Computed values

According to r²SCAN+U+rVV10, the silver vanadium chloride Ag2VCl5 (space group Imm2) has an effective electron mass in the c direction of 12 mₑ, an electron mass parallel to the b-axis of 12 mₑ and an electron m* (∥ a) of 35 mₑ.
At the r²SCAN+U level, Sr2LaMoO6 (space group C2/m) shows an electron effective mass at 4° from the normal to the bc plane of 0.91 mₑ, an electron effective mass in a direction tilted 4 degrees from the c axis of 1.6 mₑ and an electron mass parallel to the b-axis of 1.6 mₑ.
According to r²SCAN+rVV10, Ca3SbAs (space group Pmmn) has an electron m* (∥ a) of 0.31 mₑ, an effective electron mass in the c direction of 0.54 mₑ and an electron mass parallel to the b-axis of 0.99 mₑ.
According to r²SCAN+rVV10, the indium tin sulfide InSnS2 (space group P-1) has an effective mass mn* for electrons 18° away from [111] of 0.33 mₑ, a conduction-band effective mass 23° off the ac-plane normal of 2.1 mₑ and an effective mass mn* for electrons 21° away from [10−1] of 2.4 mₑ.
At the r²SCAN level, the scandium selenide Sc2Se3 (space group C2/c) shows an effective mass mn* for electrons 2° away from [101] of 0.29 mₑ, an electron mass parallel to the b-axis of 0.34 mₑ and a [10−1]-direction electron mass of 2.0 mₑ.
At the r²SCAN level, the mercury zinc sulfide HgZnS2 (space group Pmn2_1) shows an electron mass parallel to the b-axis of 0.12 mₑ, an electron m* (∥ a) of 0.13 mₑ and an effective electron mass in the c direction of 0.14 mₑ.
According to r²SCAN+U, the barium iron platinum oxide Ba4Fe2PtO10 (space group Cmce) has an effective electron mass in the c direction of 2.5 mₑ, an electron m* (∥ a) of 10 mₑ and an electron mass parallel to the b-axis of 12 mₑ.
At the r²SCAN level, Rb2Nb(IO3)6 (space group R-3) shows a me* in the ab plane of 2.3 mₑ and an effective electron mass in the c direction of 4.4 mₑ.
At the r²SCAN level, the potassium thallium neptunium fluoride K2TlNpF8 (space group I-4m2) shows a me* in the ab plane of 44 mₑ and an effective electron mass in the c direction of 10 mₑ.
According to r²SCAN+rVV10, the lanthanum selenide LaSe2 (space group P4bm) has a me* in the ab plane of 0.35 mₑ and an effective electron mass in the c direction of 0.60 mₑ.
At the r²SCAN+U level, the lithium nickel tin oxide Li5Ni5Sn2O12 (space group C2) shows an electron mass parallel to the b-axis of 2.1 mₑ and an electron m* at 13° relative to the a axis of 30 mₑ.
According to r²SCAN+U, CrGeNbO6 (space group P4_2nm) has a me* in the ab plane of 2.3 mₑ and an effective electron mass in the c direction of 2.6 mₑ.
According to r²SCAN, CdTcO4Br (space group C2/m) has an electron mass parallel to the b-axis of 2.5 mₑ, an effective mass mn* for electrons 9° away from [101] of 5.7 mₑ and an effective mass mn* for electrons 5° away from [10−1] of 11 mₑ.
According to r²SCAN+rVV10, the lead sulfide PbS (space group P2_1/m) has an electron mass parallel to the b-axis of 0.19 mₑ, an electron effective mass at 23° from the normal to the bc plane of 0.25 mₑ and an effective mass mn* for electrons 7° away from [101] of 0.68 mₑ. When PbS (halite, Fm-3m) is measured, the electron mass is 0.16 m_e.
According to r²SCAN, RuP4 (space group C2/c) has an effective electron mass in the c direction of 0.49 mₑ, an electron mass parallel to the b-axis of 1.9 mₑ and an electron effective mass perpendicular to the bc plane of 3.4 mₑ.
According to r²SCAN+rVV10, C7H7NO5U (space group P-1) has an electron m* at 2° relative to the a axis of 49 mₑ.
According to r²SCAN, the indium gallium tungsten oxide InGaWO6 (space group P-31c) has a me* in the ab plane of 1.9 mₑ and an effective electron mass in the c direction of 1.1 mₑ.
At the r²SCAN+rVV10 level, C4H7InO5 (space group Cmcm) shows an electron mass parallel to the b-axis of 0.74 mₑ, an effective electron mass in the c direction of 0.80 mₑ and an electron m* (∥ a) of 0.96 mₑ.
At the r²SCAN+rVV10 level, the K-Li-Ac-Bi compound KLi2AcBi2 (space group P-3m1) shows a me* in the ab plane of 0.49 mₑ and an effective electron mass in the c direction of 1.7 mₑ.
According to r²SCAN+rVV10, RbNaLiBr3 (space group C2/m) has an electron effective mass in a direction tilted 4 degrees from the perpendicular to the ab plane of 0.37 mₑ, an electron mass parallel to the b-axis of 0.39 mₑ and an electron m* at 4° relative to the a axis of 0.44 mₑ.
At the r²SCAN level, TaO(PO4) (space group Cc) shows an effective mass mn* for electrons 3° away from [101] of 0.48 mₑ, an effective mass mn* for electrons 3° away from [10−1] of 1.4 mₑ and an electron mass parallel to the b-axis of 6.6 mₑ.
According to r²SCAN+rVV10, Rb2HgBr3Cl (space group Immm) has an electron mass parallel to the b-axis of 0.44 mₑ, an electron m* (∥ a) of 0.50 mₑ and an effective electron mass in the c direction of 0.84 mₑ.
At the r²SCAN+U level, olivine Mn2GeO4 shows an effective electron mass in the c direction of 0.35 mₑ, an electron mass parallel to the b-axis of 0.39 mₑ and an electron m* (∥ a) of 0.40 mₑ.
According to r²SCAN, K3HgF6 (space group P21/c) has an electron mass parallel to the b-axis of 13 mₑ, an electron effective mass in a direction tilted 7 degrees from the perpendicular to the ab plane of 14 mₑ and an electron m* at 7° relative to the a axis of 16 mₑ.
According to r²SCAN+rVV10, the thallium yttrium actinium sulfide Tl2YAcS4 (space group P2/m) has an effective mass mn* for electrons 2° away from [101] of 0.73 mₑ, an electron mass parallel to the b-axis of 1.6 mₑ and an effective mass mn* for electrons 2° away from [10−1] of 1.8 mₑ.
According to r²SCAN, CrGeON (space group Pmc2_1) has an electron m* (∥ a) of 0.29 mₑ, an effective electron mass in the c direction of 0.52 mₑ and an electron mass parallel to the b-axis of 43 mₑ.
According to r²SCAN+rVV10, C8H11NO2S (space group P-1) has an electron m* at 3° relative to the a axis of 1.4 mₑ and a conduction-band effective mass 17° off the ac-plane normal of 14 mₑ.
At the r²SCAN level, the rubidium thorium rhenium nitride RbThReN4 (space group P2_1/m) shows an effective mass mn* for electrons 19° away from [10−1] of 1.1 mₑ, an electron mass parallel to the b-axis of 1.1 mₑ and an effective mass mn* for electrons 5° away from [101] of 3.6 mₑ.
At the r²SCAN level, berlinite-type BPO4 shows a me* in the ab plane of 0.56 mₑ and an effective electron mass in the c direction of 0.55 mₑ.
At the r²SCAN+U+rVV10 level, the indium tin vanadium bromide InSnVBr6 (space group P312) shows a me* in the ab plane of 2.3 mₑ and an effective electron mass in the c direction of 16 mₑ.
At the r²SCAN level, the yttrium silver indium sulfide YAg2InS4 (space group Imma) shows an electron m* (∥ a) of 0.25 mₑ, an effective electron mass in the c direction of 0.29 mₑ and an electron mass parallel to the b-axis of 0.38 mₑ.
According to r²SCAN, the barium europium plutonium oxide Ba2EuPuO6 (space group P2_1/c) has an electron m* at 3° relative to the a axis of 15 mₑ and an electron mass parallel to the b-axis of 18 mₑ.